Calculated properties

crystal & case & functional & remark & radial distance R of the 3 nearest N atoms from Co [angstrom] & radial force constant k_r between Co and each of its 3 nearest N neighbours [eV/Å²] & radial distance R of the 3 nearest Al atoms from Co [angstrom] & radial force constant k_r between Co and each of its 3 nearest Al neighbours [eV/Å²] & cobalt–aluminum separation for the 4th to 6th closest neighbouring aluminum atoms [angstrom] & k_stretch(Co–Al) for the 4th–6th nearest Al [eV/Å²] \\
\hline
w-AlN & cobalt interstitial, charge -1 & HSE & from a small supercell, whose images affect the defect strongly & 1.95 & 9.0 & 2.12 & 10.4 & 2.36 & 3.5 \\